Computed values

Task: estimate the vdW-DF-cx result for a neutral K interstitial in RbKZnGe (Amm2) (32-atom cell) (remark: doubtful).
Answer: total magnetic moment per cell 0.224 Bohr magnetons and maximum spin magnetic moment on a single atom 0.012 Bohr magnetons

Task: estimate the HISS result for the (001) orthorhombic CuYS2 surface (P2_12_12_1) (6.2 Å film).
Answer: electron affinity χ 3.66 eV